[r²SCAN+rVV10] (101) face of α-cristobalite (SiO2) bearing 4.9 single silanols (≡Si–OH) per square nanometre, reaction O-WF5* + glycol → O-WF4(OCH2CH2OH)* + HF (co-reactant's ligand exchange; following O-H* + WF6 → O-WF5* + HF; the grafted W is bonded to one O of the surface), 1.63 nm² cell: lower bound on the imaginary barrier frequency ω‡ = 326 cm^-1
[DFT (r2SCAN)] zinc-blende indium(III) phosphide [F-43m, #216], complex formed by a C atom occupying a P lattice site and a Si atom occupying an In lattice site, charge 0: mean QTAIM charge q(In) of 3 atoms 2.8 Å from the centre of the defect = 0.90 e, mean QTAIM charge q(P) of 3 atoms 2.9 Å from the centre of the defect = -1.01 e, mean QTAIM charge q(In) of 4 atoms 4.3 Å from the centre of the defect = 0.82 e, mean QTAIM charge q(P) of 4 atoms 4.3 Å from the centre of the defect = -0.83 e, mean QTAIM charge q(In) of 3 atoms 5.1 Å from the centre of the defect = 0.83 e, mean QTAIM charge q(In) of 2 atoms 6.0 Å from the centre of the defect = 0.82 e